| Formula | System | Method | Remark | ETS − E(separated reactants) [eV] | Reaction barrier from the adsorbed state [eV] | Reaction energy to the adsorbed products, relative to the separated reactants [eV] | E(separated products) − E(separated reactants) [eV] |
|---|---|---|---|---|---|---|---|
| amorphous SiO₂ with 4.1 OH/nm² | reaction O-H* + Hf(NMe2)4 → O-Hf(NMe2)3* + HNMe2 (Hf(NMe2)4 = tetrakis(dimethylamido)hafnium) at a full inhibitor layer of benzotriazole (bound by benzotriazole + OH* → C6H4N3* + H2O; 2.1 per nm²), less one molecule per cell,, simulation cell cross-section 1.45 nm² | optB88-vdW//r²SCAN+rVV10 | not checked against measurements; one patch of a glass that a learned potential made; the reference layer relaxed to a lower form; the slab has a lower form | -0.79 | 0.36 | -2.58 | -1.65 |